optPBE-vdW gives a Cr-on-W substitution (site 1 of 2) in tetragonal W₄TiSi₁₀ [I4/mmm] (25% Cr doping) a density of states within about 0.4 eV of the Fermi energy of 0.219 states/eV per atom.

rVV10 predicts that a neutral S vacancy defect (site 5 of 5) in monoclinic PtSn₃S₅Te₃ [Cm] (vs. pure elements, 24 atoms/cell) has an energy of formation of 0.8 eV.

PBEsol predicts that Sc substituting for Mo in scheelite-type SrMoO4 [I41/a] (1 in 4) (remark: doubtful: it relaxed to a cell whose proportions differ from the given one's by over 8%) has a total spin magnetic moment of the cell of 3 μ_B and a highest spin magnetic moment among all atomic sites of 0.502 μ_B.

LDA gives a neutral P-on-Ga antisite (site 2 of 6) in Ga3PAs2 [P3m1] (36-atom cell) (remark: doubtful) a total spin magnetic moment of the cell of 0.064 μ_B and a highest spin magnetic moment among all atomic sites of 0.007 μ_B.

PBEsol predicts that the (100) surface plane of tetragonal InCuAuPt [I4̄m2] (6.0 Å thick film) has a work function Φ of 4.6 eV.

PBEsol predicts that the (010) surface of CsLiCdO2 [P-1] (16.9 Å film) has a CBM depth below vacuum of 2.4 eV.

r2SCAN+rVV10 gives a Ga-on-Ge substitution in hexagonal GeI₂ (germanium diiodide) [P6₃mc] (1-in-8 replacement) (remark: doubtful: the moment doesn't fit the electron count, so bands are partly filled on this k-mesh) a total spin magnetic moment of the cell of 0.778 μ_B and a highest spin magnetic moment among all atomic sites of 0.254 μ_B.

r2SCAN predicts that the (101̄0) surface plane of hexagonal NiRhP [P6̄2m] (10.2 Å thick film) has a computed bandgap of 0.0 eV.

PET-OMat-S (machine-learned potential) predicts that tetragonal Zn₂CuMgSe₄ [I4̄2m] has a formation energy of -0.6 eV atom⁻¹.

r2SCAN+rVV10 gives Si substituting for As in TaAs [I41md] (1 in 18) (remark: doubtful) a ΔE_sub of 0.8 eV.

HSE06 predicts that a neutral Te vacancy (next to 2 Cd, 1 Hg and 1 Zn) in Cd3HgZn2Te6 [Pm] (24-atom cell, from the pure elements) (remark: doubtful: it includes the strain energy of another functional's geometry) has an energy of formation of 2.2 eV.

PET-OMat-S (machine-learned potential) predicts that monoclinic TiZr₂Co₂Ge₄ [Cm] has a v_t (polycrystal) of 2.841 km s⁻¹ and a Debye temperature from elastic constants of 375.5 K.

HSE06 predicts that YCu3O4 [Pm-3n] has a density of states within about 0.4 eV of the Fermi energy of 0.295 states/eV per atom.

HSE03 gives triclinic In₄Al₈Fe₉ [P1] a computed bandgap of 0.0 eV.

r2SCAN predicts that Heusler InAu₂Hf has a density of states within about 0.4 eV of the Fermi energy of 0.295 states/eV per atom.

HSE12 predicts that a (001) slab of BiMnSe₂Br (approximately 13 Å thick) (remark: not the ground state) has a highest spin magnetic moment among all atomic sites of 4.577 μ_B.

HISS predicts that rhombohedral GaPd₂La [R3̄m] has a density of states within about 0.2 eV of the Fermi energy of 0.427 states/eV per atom and a ⟨v_F⟩ of 6.696 10⁵ m/s.

HSE06 predicts that a S-on-O substitution (site 3 of 7) in triclinic HgSrAs₂O₇ [P1̄] (3.57% S doping) has a computed largest eigenvalue gap in the neighborhood of the Fermi level of 2.752 eV and a computed HOMO-LUMO gap of 2.752 eV.

BLYP gives the (001) surface plane of triclinic MoNb₂Ti₄ [P1̄] (18.1 Å thick film) a density of states within about 0.2 eV of the Fermi energy of 1.428 states/eV per atom.

r2SCAN gives a neutral Ga vacancy defect in orthorhombic ordered In₀.₇₅Ga₀.₂₅P [Pmm2] (vs. pure elements, 32 atoms/cell) an energy of formation of 4.8 eV.

r2SCAN gives the (101̄0) surface plane of hexagonal Ga₄In₃Ge₂ [P6̄2m] (6.3 Å thick film) a mean nearest-neighbour distance of 2.761 angstrom, a separation of the film's two opposite outermost atomic planes of 5.161 angstrom and a shortest interatomic distance d_min of 2.558 angstrom.

BEEF-vdW gives the (101̄0) surface plane of hexagonal Al₆FeSi₂ [P6̄2m] (5.8 Å thick film) (remark: doubtful: it includes the strain energy of another functional's geometry) a γ_surf of 1.0 J m-2.

rev-vdW-DF2 gives the (100) surface plane of monoclinic InCdCsP₂ [C2/m] (6.8 Å thick film) (remark: doubtful: it includes the strain energy of another functional's geometry) a γ_surf of 0.3 J m-2.

PBEsol+DMFT gives Fe2Co5PtNi4 [P-1] a maximum dynamically screened moment of a d shell in the paramagnetic state of 2.381 μ_B and a largest instantaneous d-shell moment m_inst of 2.677 μ_B.

r2SCAN+SOC gives the (010) surface of ScZrGa4 [Imm2] (9.8 Å film) a density of states within about 0.2 eV of the Fermi energy of 0.410 states/eV per atom.

GAM gives the (101̄1) surface plane of rhombohedral Co₆Ru [R3̄] (8.3 Å thick film) a magnetization M of 1.8 μB per atom.

HSE06 gives the (11-20) surface of AlB2-type BaGa2 [P6/mmm] (13.1 Å film) a computed bandgap of 0.0 eV.

r2SCAN gives a Hg-on-In substitution (next to 4 Ga and 8 In) in tetragonal BiGaIn₆ [P4/mmm] (1-in-24 replacement) (remark: doubtful) a density of states within about 0.4 eV of the Fermi energy of 0.413 states/eV per atom.

r2SCAN predicts that a neutral Pt vacancy defect (next to 6 Ir and 6 Pt) in tetragonal Pt₅Ir₄ [I4/mmm] (27-atom simulation cell) has an avg. 1NN radial relaxation around the defect (+ outward, − inward) of -0.078 angstrom and a maximum host-atom displacement of 0.140 angstrom.

PBEsol predicts that a neutral Au vacancy defect in trigonal InAg₂Au [P3̄m1] (36-atom simulation cell) (remark: doubtful) has a density of states within about 0.4 eV of the Fermi energy of 0.288 states/eV per atom.

PBEsol predicts that an Au-on-Ni substitution (4-fold site) in orthorhombic Ni₅B₃ [Fmmm] (1-in-20 replacement) has a density of states within about 0.4 eV of the Fermi energy of 0.516 states/eV per atom.

PBEsol+D3 gives monoclinic Bi₄Au₃AgCs₈ [C2/m] a mixing energy relative to Cs₂AuBi and Cs₂AgBi in the Cmcm structure of 0.439 meV atom⁻¹.